Simulation summary

Compound; System; Theory; Remark; Result
1L MoS2 covered by amorphous Al2O3; model's 65 O atoms bonded to three Al in the amorphous Al2O3 in a stack; PBEsol on HSE06+D3(BJ) geometries; "atoms' shifts narrowly missed their lab check; one small model of the interface"; "mean initial-state O 1s binding-energy shift (relative to the mean line inside the amorphous Al2O3) -0.02 eV; lowest initial-state O 1s binding-energy shift (relative to the mean line inside the amorphous Al2O3) -1.03 eV; highest initial-state O 1s binding-energy shift (relative to the mean line inside the amorphous Al2O3) 1.44 eV"
In-Ga-O in the amorphous phase (In:Ga at. ratio 1:2); "15 O atoms (those within 4 Å of the defect) at an O vacancy holding one H (charge +1; as H on metal; the missing O was bonded to 1 In and 3 Ga; nearest metals Ga at 2.1 Å, Ga at 2.1 Å, In at 2.2 Å, Ga at 2.4 Å and Ga at 3.2 Å)"; r²SCAN; "not checked against measurements; a learned potential made the glass; without the cell's charged background, about 0.2 eV higher per unit of positive charge"; mean initial-state O 1s binding-energy shift (relative to the same atoms without the defect) 0.13 eV
amorphous HfO2 between TiN(001) electrodes; model's 15 O atoms bonded to three Hf and one Ti in the amorphous HfO2 in a stack; PBEsol on r²SCAN geometries; "atoms' shifts narrowly missed their lab check; one small model of the interface; the stack has a lower, rebuilt form; the shift's zero is unsure by a few tenths of an eV"; "mean initial-state O 1s binding-energy shift (relative to the mean line 3 to 5.5 Å from the metal in the amorphous HfO2) 0.31 eV; lowest initial-state O 1s binding-energy shift (relative to the mean line 3 to 5.5 Å from the metal in the amorphous HfO2) -0.08 eV; highest initial-state O 1s binding-energy shift (relative to the mean line 3 to 5.5 Å from the metal in the amorphous HfO2) 0.81 eV"
amorphous-phase InGaZnO4; "13 O atoms (those within 4 Å of the defect) at an O vacancy holding one H (charge +1; as H on metal; the missing O was bonded to 3 In and 1 Ga; nearest metals In at 1.9 Å, In at 2.1 Å, Ga at 2.4 Å, In at 2.4 Å and Ga at 3.3 Å)"; r²SCAN; "not checked against measurements; a learned potential made the glass; includes a lasting rearrangement of the glass; without the cell's charged background, about 0.2 eV higher per unit of positive charge"; mean initial-state O 1s binding-energy shift (relative to the same atoms without the defect) 0.23 eV
amorphous In-Ga-Zn oxide (In:Ga:Zn = 5:1:3); "11 non-hydroxyl O atoms (those within 4 Å of the defect) at interstitial H (charge -1; as a hydroxyl; nearest metals Zn at 2.3 Å, Zn at 2.6 Å, Zn at 2.6 Å, In at 2.7 Å and Ga at 3.0 Å)"; r²SCAN; "not checked against measurements; a learned potential made the glass; it may ionize in a larger cell; metals trap two of the electrons, and in HSE06 such forms are almost never as stable as charge +1; without the cell's charged background, about 0.2 eV higher per unit of positive charge"; mean initial-state O 1s binding-energy shift (relative to the same atoms without the defect) 0.02 eV
film of HfO2 on SiO2-covered Si(001); model's 42 O atoms bonded to three Hf in the amorphous HfO2 in a stack; PBEsol on HSE06 geometries; "atoms' shifts narrowly missed their lab check; one small model of the interface; includes this model's interface dipole"; "mean initial-state O 1s binding-energy shift (relative to the mean line inside the amorphous SiO2 on the channel's upper face) -0.09 eV; lowest initial-state O 1s binding-energy shift (relative to the mean line inside the amorphous SiO2 on the channel's upper face) -0.52 eV; highest initial-state O 1s binding-energy shift (relative to the mean line inside the amorphous SiO2 on the channel's upper face) 0.44 eV"
amorphous phase of In-Ga-Zn-O with 4:2:3 cation stoichiometry; "11 non-hydroxyl O atoms (those within 4 Å of the defect) at interstitial H (charge -1; as a hydroxyl; nearest metals Zn at 2.5 Å, Zn at 2.5 Å, In at 2.6 Å, In at 2.9 Å and In at 3.0 Å)"; r²SCAN; "not checked against measurements; a learned potential made the glass; it may ionize in a larger cell; metals trap two of the electrons, and in HSE06 such forms are almost never as stable as charge +1; without the cell's charged background, about 0.2 eV higher per unit of positive charge"; mean initial-state O 1s binding-energy shift (relative to the same atoms without the defect) -0.07 eV
amorphous HfO2 on amorphous In3GaZn2O8; model's 4 O atoms bonded to three In and one Ga in the amorphous In3GaZn2O8 in a stack; PBEsol on HSE06 geometries; "atoms' shifts narrowly missed their lab check; one small model of the interface"; "mean initial-state O 1s binding-energy shift (relative to the mean line inside the amorphous In3GaZn2O8) 0.07 eV; lowest initial-state O 1s binding-energy shift (relative to the mean line inside the amorphous In3GaZn2O8) -0.21 eV; highest initial-state O 1s binding-energy shift (relative to the mean line inside the amorphous In3GaZn2O8) 0.46 eV"
amorphous Al2O3 layer between (001)-oriented TiN electrodes; model's 2 O atoms bonded to two Al in the amorphous Al2O3 in a stack; PBEsol on r²SCAN geometries; "atoms' shifts narrowly missed their lab check; one small model of the interface; the stack has a lower, rebuilt form; the shift's zero is unsure by a few tenths of an eV"; "mean initial-state O 1s binding-energy shift (relative to the mean line 3 to 5.5 Å from the metal in the amorphous Al2O3) -0.85 eV; lowest initial-state O 1s binding-energy shift (relative to the mean line 3 to 5.5 Å from the metal in the amorphous Al2O3) -0.97 eV; highest initial-state O 1s binding-energy shift (relative to the mean line 3 to 5.5 Å from the metal in the amorphous Al2O3) -0.73 eV"
(110) In0.5Ga0.5As capped with Al2O3; model's 73 O atoms bonded to three Al in the amorphous Al2O3 in a stack; PBEsol on HSE06 geometries; "atoms' shifts narrowly missed their lab check; one small model of the interface; the alloy is an ordered stand-in"; "mean initial-state O 1s binding-energy shift (relative to the mean line inside the amorphous Al2O3) 0.06 eV; lowest initial-state O 1s binding-energy shift (relative to the mean line inside the amorphous Al2O3) -0.86 eV; highest initial-state O 1s binding-energy shift (relative to the mean line inside the amorphous Al2O3) 1.02 eV"
In-Ga-O in the amorphous phase (In:Ga at. ratio 3:1); "20 O atoms (those within 4 Å of the defect) at an O vacancy holding one H (charge -1; as H on metal; the missing O was bonded to 3 In and 1 Ga; nearest metals Ga at 1.3 Å, In at 1.7 Å, In at 2.6 Å, In at 2.6 Å and In at 3.7 Å)"; r²SCAN; "not checked against measurements; a learned potential made the glass; metals trap two of the electrons, and in HSE06 such forms are almost never as stable as charge +1; without the cell's charged background, about 0.2 eV higher per unit of positive charge"; mean initial-state O 1s binding-energy shift (relative to the same atoms without the defect) -0.05 eV
amorphous In-Ga-Zn oxide (In:Ga:Zn = 3:1:2); "14 O atoms (those within 4 Å of the defect) at interstitial H (charge -1; as H on metal; nearest metals In at 1.8 Å, In at 2.0 Å, In at 2.8 Å, In at 3.0 Å and In at 3.4 Å)"; r²SCAN; "not checked against measurements; a learned potential made the glass; usually not the lowest form at this charge; includes a lasting rearrangement of the glass; without the cell's charged background, about 0.2 eV higher per unit of positive charge"; mean initial-state O 1s binding-energy shift (relative to the same atoms without the defect) -0.11 eV
amorphous phase of In-Ga-Zn-O with 1:1:4 cation stoichiometry; "14 O atoms (those within 4 Å of the defect) at an O vacancy holding one H (charge +1; as H on metal; the missing O was bonded to 1 In, 1 Ga and 1 Zn; nearest metals In at 1.8 Å, Zn at 2.5 Å, Ga at 2.6 Å, In at 3.2 Å and Zn at 3.4 Å)"; r²SCAN; "not checked against measurements; a learned potential made the glass; without the cell's charged background, about 0.2 eV higher per unit of positive charge"; mean initial-state O 1s binding-energy shift (relative to the same atoms without the defect) 0.08 eV
amorphous In-Ga-Zn oxide (In:Ga:Zn = 2:1:1); "12 non-hydroxyl O atoms (those within 4 Å of the defect) at interstitial H (charge -1; as a hydroxyl; nearest metals In at 2.8 Å, In at 2.8 Å, In at 2.9 Å, In at 3.0 Å and In at 3.1 Å)"; r²SCAN; "not checked against measurements; a learned potential made the glass; it may ionize in a larger cell; metals trap two of the electrons, and in HSE06 such forms are almost never as stable as charge +1; includes a lasting rearrangement of the glass; without the cell's charged background, about 0.2 eV higher per unit of positive charge"; mean initial-state O 1s binding-energy shift (relative to the same atoms without the defect) -0.04 eV
amorphous phase of In-Ga-Zn-O with 2:2:1 cation stoichiometry; 98 O atoms, non-defective cell, melt-quench realization 8; r²SCAN; "not checked against measurements; a learned potential made the glass"; "mean initial-state O 1s binding-energy shift (of the 5 bonded to 2 Ga and 1 Zn, relative to the mean of all) 0.18 eV; mean initial-state O 1s binding-energy shift (of the 3 bonded to 3 Ga, relative to the mean of all) 0.45 eV; mean initial-state O 1s binding-energy shift (of the 3 bonded to 1 Ga and 2 Zn, relative to the mean of all) 0.00 eV; mean initial-state O 1s binding-energy shift (of the 13 bonded to 2 In and 1 Ga, relative to the mean of all) -0.21 eV; mean initial-state O 1s binding-energy shift (of the 3 bonded to 2 In and 2 Ga, relative to the mean of all) 0.17 eV; mean initial-state O 1s binding-energy shift (of the 7 bonded to 2 In, 1 Ga and 1 Zn, relative to the mean of all) -0.13 eV"
amorphous phase of In-Ga-Zn-O with 10:1:1 cation stoichiometry; "11 O atoms (those within 4 Å of the defect) at an O vacancy (charge +2; the missing O was bonded to 3 In; nearest metals In at 1.9 Å, In at 2.2 Å, In at 2.6 Å, In at 3.5 Å and In at 3.7 Å)"; r²SCAN; "not checked against measurements; a learned potential made the glass; the structure isn't a minimum in HSE06; includes a lasting rearrangement of the glass; without the cell's charged background, about 0.2 eV higher per unit of positive charge"; mean initial-state O 1s binding-energy shift (relative to the same atoms without the defect) 0.14 eV
amorphous phase of In-Ga-Zn-O with 3:1:1 cation stoichiometry; "12 O atoms (those within 4 Å of the defect) at interstitial H (charge -1; as H on metal; nearest metals Ga at 1.6 Å, Ga at 2.1 Å, Ga at 3.1 Å, In at 3.2 Å and In at 3.2 Å)"; r²SCAN; "not checked against measurements; a learned potential made the glass; usually not the lowest form at this charge; without the cell's charged background, about 0.2 eV higher per unit of positive charge"; mean initial-state O 1s binding-energy shift (relative to the same atoms without the defect) -0.21 eV
amorphous ZrO2 layer between (001)-oriented TiN electrodes; model's 34 O atoms bonded to four Zr in the amorphous ZrO2 in a stack; PBEsol on r²SCAN geometries; "atoms' shifts narrowly missed their lab check; one small model of the interface; the stack has a lower, rebuilt form; the shift's zero is unsure by a few tenths of an eV"; "mean initial-state O 1s binding-energy shift (relative to the mean line 3 to 5.5 Å from the metal in the amorphous ZrO2) 0.21 eV; lowest initial-state O 1s binding-energy shift (relative to the mean line 3 to 5.5 Å from the metal in the amorphous ZrO2) -0.19 eV; highest initial-state O 1s binding-energy shift (relative to the mean line 3 to 5.5 Å from the metal in the amorphous ZrO2) 0.72 eV"
HfO2/SiO2/Si0.75Ge0.25(001) (channel strained to Si); model's 6 O atoms bonded to one Hf and one Si in the amorphous SiO2 on the channel's upper face in a stack; PBEsol on HSE06 geometries; "atoms' shifts narrowly missed their lab check; one small model of the interface; the alloy is an ordered stand-in"; "mean initial-state O 1s binding-energy shift (relative to the mean line inside the amorphous SiO2 on the channel's upper face) -0.51 eV; lowest initial-state O 1s binding-energy shift (relative to the mean line inside the amorphous SiO2 on the channel's upper face) -0.94 eV; highest initial-state O 1s binding-energy shift (relative to the mean line inside the amorphous SiO2 on the channel's upper face) -0.14 eV"
amorphous SiO2 on amorphous InGaZnO4 (model 2); model's 5 O atoms bonded to two In, one Ga and one Zn in the amorphous InGaZnO4 in a stack; PBEsol on HSE06 geometries; "atoms' shifts narrowly missed their lab check; one small model of the interface"; "mean initial-state O 1s binding-energy shift (relative to the mean line inside the amorphous InGaZnO4) 0.11 eV; lowest initial-state O 1s binding-energy shift (relative to the mean line inside the amorphous InGaZnO4) -0.31 eV; highest initial-state O 1s binding-energy shift (relative to the mean line inside the amorphous InGaZnO4) 0.41 eV"
Ga-Zn-O in the amorphous phase (Ga:Zn at. ratio 1:2); "11 O atoms (those within 4 Å of the defect) at an O vacancy holding one H (charge +1; as H on metal; the missing O was bonded to 1 Ga and 3 Zn; nearest metals Ga at 1.8 Å, Zn at 1.9 Å, Zn at 2.4 Å, Zn at 3.0 Å and Zn at 3.2 Å)"; r²SCAN; "not checked against measurements; a learned potential made the glass; without the cell's charged background, about 0.2 eV higher per unit of positive charge"; mean initial-state O 1s binding-energy shift (relative to the same atoms without the defect) 0.01 eV
(001)Si/Al2O3 structure; model's 8 O atoms bonded to one Al and one Si in the amorphous Al2O3 in a stack; PBEsol on HSE06 geometries; "atoms' shifts narrowly missed their lab check; one small model of the interface"; "mean initial-state O 1s binding-energy shift (relative to the mean line inside the amorphous Al2O3) -0.33 eV; lowest initial-state O 1s binding-energy shift (relative to the mean line inside the amorphous Al2O3) -0.55 eV; highest initial-state O 1s binding-energy shift (relative to the mean line inside the amorphous Al2O3) -0.17 eV"
In-Zn-O in the amorphous phase (In:Zn at. ratio 2:1); "12 O atoms (those within 4 Å of the defect) at an O vacancy (charge 0; the missing O was bonded to 2 In and 2 Zn; nearest metals In at 1.7 Å, Zn at 2.2 Å, In at 2.4 Å, Zn at 2.6 Å and Zn at 3.3 Å)"; r²SCAN; "not checked against measurements; a learned potential made the glass"; mean initial-state O 1s binding-energy shift (relative to the same atoms without the defect) 0.11 eV
amorphous phase of In-Ga-Zn-O with 5:1:6 cation stoichiometry; "12 O atoms (those within 4 Å of the defect) at an O vacancy holding one H (charge +1; as H on metal; the missing O was bonded to 2 In and 2 Zn; nearest metals Zn at 1.9 Å, In at 2.0 Å, In at 2.2 Å, Zn at 2.4 Å and Zn at 3.0 Å)"; r²SCAN; "not checked against measurements; a learned potential made the glass; without the cell's charged background, about 0.2 eV higher per unit of positive charge"; mean initial-state O 1s binding-energy shift (relative to the same atoms without the defect) 0.12 eV